Calculated properties

r²SCANh gives monoclinic LiBaIn3N4 (No. 8) a volume per atom of 15.4 Å³ per atom.